Calculated properties

We ran r2SCAN+rVV10 on monoclinic CuP$_{2}$ (space group P2$_{1}$/c, no. 14) and found that its shear modulus G is 60 GPa and its Young's modulus is 151 GPa.